DFT results

SCAN gives Al1 As5 Ga1 In4 P1 (Cm) (remark: doubtful: it includes the strain energy of another functional's geometry) an In4Ga2PAs5–In4Al2PAs5 mixing energy (Cm endmembers as reference) of 0.542 meV per atom.